Compound & Symmetry & Method & Formation enthalpy [eV atom⁻¹] \\
\hline
Cd2Si2SbPAs2 & C2 & DFT-HSE06 & -0.15 \\